Calculated properties

PBEsol on rescaled r2SCAN geometries gives C bound to a monovacancy in Os (space group P6_3/mmc) (C coordinated by 5 Os, vacancy formation energy included, C referenced to diamond) (remark: not checked against measurements) an E_sol (no ZPE) of 4.80 eV.
r2SCAN+rVV10 on r2SCAN geometries predicts that Rh_i in amorphous Ta3N5 (total charge -1, E_F halfway between the band edges, sample mean over cells with the metal at each cell's lowest-energy site) (remark: not checked against measurements; a learned potential made the glass; charge or spin leaves the guest in some cells) has a dissolution energy relative to bulk Rh of 0.65 eV and a solution energy relative to an isolated Rh atom of -5.14 eV.